BaSrMgAs2 (Cmc21); HISS+SOC; average electron effective mass: 0.35 m_e
ordered Ba2.5Sr0.5TaN3 (Amm2); HSE; average electron effective mass: 0.52 m_e
PbCdO3 (R-3); LAK; average electron effective mass: 0.14 m_e
InMg2LiSe4 (Ama2); r²SCAN; average electron effective mass: 0.20 m_e
Zn2SrCs2Se4 (C2/m); WC; average electron effective mass: 0.21 m_e
ordered Ba0.2Ca0.8Te (C2/m); AK13 (remark: doubtful); average electron effective mass: 0.51 m_e
NiC4N2H8O4 (C2/m), ultrathin sheet, 1L nanosheet; optPBE-vdW; average electron effective mass: 1.33 m_e
GeSSe (Pccm); r²SCAN+D3(BJ); average electron effective mass: 0.57 m_e
BiSbGeO5 (Cm); GGA-PBEsol (remark: doubtful); average electron effective mass: 0.52 m_e
BTeS (P-1); r²SCAN+D3(BJ); average electron effective mass: 0.31 m_e
Ba2PN3 (P-1); LDA; average electron effective mass: 0.59 m_e
MgLiFrTe2 (I-4m2); GGA-PBEsol; average electron effective mass: 0.18 m_e
Al4In2N5As (P1); r²SCAN; average electron effective mass: 0.21 m_e
SnCdS2 (P63mc); HISS; average electron effective mass: 0.36 m_e
PbRaTeO6 (P312); r²SCAN; average electron effective mass: 0.42 m_e
InAl4P2Sb3 (Cm); optB88-vdW (remark: doubtful); average electron effective mass: 0.34 m_e
InNiRbCl6 (P312); LDA (remark: doubtful); average electron effective mass: 8.13 m_e
MgTl2Cl4 (C2/m); MS0; average electron effective mass: 0.98 m_e
SnPtS4 (P2/m); TASK; average electron effective mass: 0.57 m_e
RhLiS2 (P-3m1); r²SCAN; average electron effective mass: 0.60 m_e
BiRh4P3S4 (R3); WC (remark: doubtful); average electron effective mass: 0.72 m_e
ordered PbS0.6Se0.4 (C2/m); r²SCAN (remark: doubtful); average electron effective mass: 0.16 m_e
ZrS2Br2 (P-1); rev-vdW-DF2 (remark: doubtful); average electron effective mass: 2.38 m_e
CsRb3TeSSe4 (Cm); r²SCAN; average electron effective mass: 0.55 m_e